Computed values

1. palladium silicide [P-62m], yttrium diffusion by exchange with a vacancy, substitutional on the Pd site, paired with V_Pd: RPBE on r2SCAN geometries (remark: the same calculation in r2SCAN missed its lab check) diffusion activation energy at constant vacancy concentration 0.86 eV
2. (101) face of alpha-cristobalite SiO2 carrying 4.9 hydroxyls per square nanometre as single silanols, Sb atom (in C2H6OSSb; bonded to O and S, and to O of the surface) of the adsorbed product of the step O-Sb(OEt)2* + H2S → O-Sb(OEt)(SH)* + EtOH (earlier: Sb(OEt)3 binds at O-H and loses OEt as EtOH), adsorbate coverage of 0.61 per nm²: PBEsol ΔSCF on r2SCAN+rVV10 geometries (remark: not checked against measurements; the product may have lower forms; less sure, as electrons probably drifted into a level that the hole pulls down) core-level Sb 3d5/2 binding-energy shift (relative to Sb bonded to 3 O in gaseous Sb(OEt)3) 0.30 eV
3. amorphous In-Ga-Zn oxide (In:Ga:Zn = 4:2:3), O atom (of a hydroxyl; neighbours In at 2.15 Å (which has 5 O), In at 2.34 Å (6 O), In at 2.52 Å (5 O); H at 0.978 Å; 0.98 Å from the defect) at interstitial H (charge +1; as a hydroxyl; nearest metals In at 2.6 Å, In at 2.7 Å, In at 2.8 Å, In at 2.9 Å and Ga at 3.1 Å): HSE06 ΔSCF on r2SCAN geometries (remark: a learned potential made the glass; without the cell's charged background, about 0.2 eV higher per unit of positive charge) O 1s core-level shift (CLS) from the mean O binding energy in the pristine film 1.84 eV
4. zinc-blende boron arsenide, manganese substituting for boron, total spin moment of 3 μB in the +1 charge state and 4 μB in the 0 charge state: HISS (remark: may be a broken-symmetry spin state; such values missed their lab check) Franck–Condon shift dFC in charge state +1, from the geometry of charge state 0 0.09 eV, S (q = +1, from the q = 0 geometry) 4.3, energy of the effective phonon mode at charge +1, 1D configuration coordinate for the +1/0 transition 20 meV, Franck–Condon shift dFC in charge state 0, from the geometry of charge state +1 0.09 eV, S (q = 0, from the q = +1 geometry) 4.9, energy of the effective phonon mode at charge 0, 1D configuration coordinate for the +1/0 transition 19 meV
5. gas-phase ligand exchange MoH2(EtCp)2 + Zn(C2H5)2 → MoH(C2H5)(EtCp)2 + ZnH(C2H5): ωB97M-V//ωB97X-D3(BJ) (remark: not checked against measurements) molar reaction enthalpy ΔrH at T = 298 K 44.9 kJ mol⁻¹, free enthalpy of reaction ΔrG at 100 °C and 1 bar 57.4 kJ mol⁻¹, free enthalpy of reaction ΔrG at 200 °C and 1 bar 60.0 kJ mol⁻¹, free enthalpy of reaction ΔrG at 300 °C and 1 bar 62.3 kJ mol⁻¹, free enthalpy of reaction ΔrG at 400 °C and 1 bar 64.6 kJ mol⁻¹
6. hexagonal La2O3 [P-3m1], Fe on La's site, charge 0, spin 5/2, about C3v symmetry, nucleus: La with 7 O at 2.37 to 2.77 Å, 3.93 Å from the atom with the most spin, mean of 6 alike: DD-PBE0 on HSE06 geometries spin density integrated over the atom's Voronoi cell 0.005 electrons
7. regular O site near the Si4O5N2/Si(001) interface, 0.6 Å into the Si from interface 2, total charge +1, reaction: H in a bond of the channel → H on the interface's O: HISS (remark: one path at one site in one model; an end point may not be fully relaxed; more than one step, with one saddle converged; the reactants have a lower arrangement; not checked against measurements) Ea (forward) 1.82 eV
8. the aqueous cleavage of the B-O bond of B(OH)2-OSi(OH)3 (a cluster model of borosilicate glass) by HF2⁻, no further explicit waters, etchant at 1 mol/L, associative path: ωB97M-V/C-PCM//B3LYP-D4 (remark: this method missed its lab check; with so few waters the barrier may be far off) Gibbs free energy of activation ΔG‡ at 25 °C for the greatest climb from the reactants or any previously reached minimum 56.3 kJ mol⁻¹, common logarithm of the transition-state theory (TST) rate per bond per second in 1 molar etchant at 25 °C 2.9
9. clean ruthenium (10-10) surface, ordered monolayer of the carboxylic acid C13H26O2 (R-COOH → RCOO* + ½ H2, R = dodecyl), coverage 4.36 molecules nm⁻², 1 per surface cell: r2SCAN+rVV10 on rev-vdW-DF2 geometries (remark: not checked against measurements) reaction energy per molecule relative to the uncoated surface and gas-phase molecules (negative = favorable) -2.94 eV, WF of the uncoated surface 4.83 eV
10. iridium [Fm-3m], C_i-F_Ir defect pair (F off-center), 108-site cell, pair separation 3.89 Å, no common host neighbours, C with 6 and F with 3 Ir neighbours: r2SCAN meta-GGA (remark: not checked against measurements; may include binding to the vacancy beside F; the interaction reaches far, so further shells and periodic images may matter) pair binding energy (positive when binding is favorable) 0.443 eV
11. bixbyite indium oxide, mercury substituting for indium, on In bonded to 6 O at 2.19 Å on average, magnetization 1 μB per cell at charge 0 and 0 μB per cell at charge -1: DD-r2SCAN (remark: such values missed their lab check) Franck–Condon shift dFC in charge state 0, from the geometry of charge state -1 0.81 eV, S (q = 0, from the q = -1 geometry) 19, energy of the effective phonon mode at charge 0, 1D configuration coordinate for the 0/-1 transition 36 meV, Franck–Condon shift dFC in charge state -1, from the geometry of charge state 0 0.94 eV, S (q = -1, from the q = 0 geometry) 24, energy of the effective phonon mode at charge -1, 1D configuration coordinate for the 0/-1 transition 35 meV
12. gaseous GeH2(NH2), name: amidodihydridogermanium: binary-encounter-Bethe (BEB) theory on G0W0 levels//ωB97X-D3(BJ) (remark: not checked against measurements) rate coefficient for ionization by electron impact (Maxwell–Boltzmann distribution, k_BT_e = 2 eV) 4.2e-16 m³/s, rate coefficient for ionization by electron impact (Maxwell–Boltzmann distribution, k_BT_e = 3 eV) 2.6e-15 m³/s, rate coefficient for ionization by electron impact (Maxwell–Boltzmann distribution, k_BT_e = 5 eV) 1.4e-14 m³/s, rate coefficient for ionization by electron impact (Maxwell–Boltzmann distribution, k_BT_e = 10 eV) 6.2e-14 m³/s
13. gas-to-solid reaction forming one MoSi2(s) from MoCl4(g) and 8 SiH2I2(g), with 4 SiI4(g), 2 SiCl2(g) and 8 H2(g) as by-products: rev-vdW-DF2 (remark: this method missed its lab check, putting depositions too far uphill) ΔE_elec of reaction -1.72 eV, reaction free energy at 200 °C with each gas at 1 bar -3.98 eV, reaction free energy at 300 °C with each gas at 1 bar -4.39 eV, reaction free energy at 400 °C with each gas at 1 bar -4.81 eV
14. β-Si3N4(0001) (OH: 6.0 nm⁻², NH: 6.0 nm⁻²), etch step (*N)2SiF2 + HF(g) + NH3(g) → (*N)SiF3 + *NH + NH3(g) (HF breaking the Si-N back bond, with NH3 as the proton's relay; once the site has reacted with 1 HF; the site also has a dative bond to *NH2), 1.50 nm² surface cell: transition-state theory on rev-vdW-DF2//r2SCAN+rVV10 (remark: r2SCAN+rVV10 missed its lab check on barriers; a higher saddle may lie on the way; a lower path may exist; a proton is already shared or passed in the adsorbed state; the saddle covers only a later part of the step; the surface is metastable, as it has a lower form) log10 of the forward rate constant (s⁻¹) at 25 °C, starting from the adsorbed reactant -17.2
15. CHCCHCO* → CHCCH* + CO* on Al/Ru-terminated RuAl(110): harmonic transition-state theory on r2SCAN+rVV10//rev-vdW-DF2 (remark: the same calculation in rev-vdW-DF2 missed its lab check on barriers; the slab's lower magnetic state isn't used) log10 of the forward rate coefficient in s⁻¹ at 200 °C 5.9, log10 of the forward rate coefficient in s⁻¹ at 300 °C 7.3, log10 of the forward rate coefficient in s⁻¹ at 400 °C 8.2, log10 kb (s⁻¹ per site, unit coverages) at 300 °C 3.5, log10 of the reactive sticking coefficient at 300 °C 0.0
16. amorphous In-Zn mixed oxide with a molar In-to-Zn ratio of 2:1, O atom (bonded to 3 In and 1 Zn at 2.14 to 2.30 Å), defect-free, melt-quenched sample 3: LAK on r2SCAN geometries (remark: such values missed their lab check; a learned potential made the glass) nuclear quadrupole coupling constant C_Q of ¹⁷O 3.50 MHz
17. Mo(110), with half a layer of O in threefold hollows (2×1), band of the Mo-O stretch of OH bonded to three Mo (one mode per cell) at the reacting site after the step H2O → OH* + H* (H2O dissociates at a bond to H), 1.1 nm² cell: r2SCAN+rVV10 (remark: not checked against measurements; the product may have lower forms) IR intensity per cell with the field normal to the surface 1.5 km/mol
18. zirconium silicate [I4_1/amd], fluorine substituting for oxygen, M_tot = 1 μ_B at q = 0, M_tot = 0 μ_B at q = -1, metastable state at q = 0: DD-r2SCAN (remark: one charge is never the lowest (negative U); such values missed their lab check) classical (Franck-Condon) emission energy for radiative electron capture at charge 0 0.34 eV, vertical excitation energy from the defect level to the CBM, initial charge state -1 4.07 eV, vertical emission energy for recombination of a valence band hole with the defect in charge state -1 3.61 eV, optical ionization energy (vertical) for hole detrapping from charge 0 7.34 eV
19. the reaction TiCpCl3* → TiCl3* + (Cp)* on Al-terminated γ-TiAl(110) precovered with 19.0 Ti per nm², 1.37 nm² cell: optB88-vdW//rev-vdW-DF2 (remark: the same calculation in rev-vdW-DF2 missed its lab check on clean surfaces' barriers; the barrier may be far too high, as the path may not begin at the reactant's lowest pose; the surface itself rearranges; the layer rearranges into a lower form than its reference; the path may rise further; only an estimate, as no saddle converged) TS energy vs. gas-phase reactant -5.29 eV
20. N on Si's site with added H near the interface of nitrided SiO2 on Si(001), depth in Si = 4.2 Å, relative to interface 1: r2SCAN meta-GGA (remark: one site in one model; not checked against measurements) binding energy (positive = bound) relative to interstitial H located 8.6 Å into the Si, with the Fermi level at the Si valence band maximum 1.92 eV, energy required to move the bound H to an interstitial site 8.6 Å into the Si when the Fermi level lies at mid-gap of Si 2.30 eV, Eb (relative to H_i at 8.6 Å depth in Si, EF = EC of Si, positive if bound) 2.23 eV
21. a shorted capacitor of polar (Pca21) HfO2 (111) between Ru(0001) electrodes, 6 cation planes thick, hcp Ru strained to fit the film, abrupt single-domain model, polarization counted from cubic fluorite, with 1/2 N added for each outermost cation at its top interface, polarized away from the top interface, planes counted from the interface that the polarization points away from: r2SCAN+rVV10 (remark: not checked against measurements) average atoms-in-molecules (AIM) charge per cation in cation layer 1 2.62 e, average atoms-in-molecules (AIM) charge per cation in cation layer 2 2.66 e, average atoms-in-molecules (AIM) charge per cation in cation layer 3 2.66 e, average atoms-in-molecules (AIM) charge per cation in cation layer 4 2.66 e, average atoms-in-molecules (AIM) charge per cation in cation layer 5 2.66 e, average atoms-in-molecules (AIM) charge per cation in cation layer 6 2.52 e
22. MFM capacitor of tetragonal (P4mm) PbZr0.5Ti0.5O3 (001) with its Co-terminated CoAl(001) top and bottom electrodes shorted, 17 cation planes thick, ending in PbO, ordered alloy, CsCl-type CoAl strained to fit the film, abrupt single-domain model, planes counted from the interface that the polarization points away from: r2SCAN+rVV10 (remark: not checked against measurements) local density of states at the Fermi energy in cation plane 13 0.00063 per eV per cation, local density of states at the Fermi energy in cation plane 14 0.0025 per eV per cation, local density of states at the Fermi energy in cation plane 15 0.029 per eV per cation, local density of states at the Fermi energy in cation plane 16 0.058 per eV per cation, local density of states at the Fermi energy in cation plane 17 0.54 per eV per cation
23. 4H-SiC(11-20) with 1.9 F per nm² adsorbed onto the initially bare surface, reaction HF(g) → F(surface) + 1/2 H2(g), 1.07 nm² surface cell: HSE06//r2SCAN+rVV10 (remark: r2SCAN+rVV10 missed its lab check on metals) integral reaction energy at this coverage, averaged from zero coverage -1.62 eV
24. Sc2O3 glass, one Kr atom, min.-energy site, 1 cell, d(center–nearest atom) = 0.98 Å in pristine glass, min. contact d(Kr···O) = 2.66 Å: r2SCAN+rVV10 (remark: not checked against measurements; a learned potential made the glass; bonds of the glass change) ΔE_sol (free gas → dissolved state, negative if exothermic) 2.66 eV, ZPE correction to E_sol 0.03 eV